1. MoPd6Ag (space group P4/mmm): r²SCAN nearest-neighbour bond length d(Mo–Pd) 2.71 Å, minimum Pd–Pd interatomic distance 2.71 Å, nearest-neighbour bond length d(Pd–Ag) 2.78 Å
2. vanadium(IV) oxyfluoride (space group P1, #1): r²SCAN+U nearest-neighbour bond length d(V–O) 1.63 Å, nearest-neighbour bond length d(V–F) 1.88 Å
3. TiNaF₄ (space group Pbcn, #60): r²SCAN+U nearest-neighbour bond length d(Ti–F) 1.89 Å, nearest-neighbour bond length d(Na–F) 2.22 Å
4. Ag₂CaBa₂ (space group P4/mbm, #127): r²SCAN minimum Ag–Ag interatomic distance 3.01 Å, nearest-neighbour bond length d(Ca–Ag) 3.49 Å, nearest-neighbour bond length d(Ba–Ag) 3.52 Å